Calculated properties

crystal	symmetry	system	theory	magnetic-ion character at the poorer band edge in DMFT, set to 0 if gapless or if a wide band determines the gap [%]
CoRhBi	Cmcm	double counting: fixed, bands: r2scan, kelvin: 600	r²SCAN+DMFT at 600 K with a fixed double counting	0.00
B4 Mo3 O12 Y1	R32	double counting: following, bands: r2scan, kelvin: 600	r²SCAN+DMFT at 600 K	85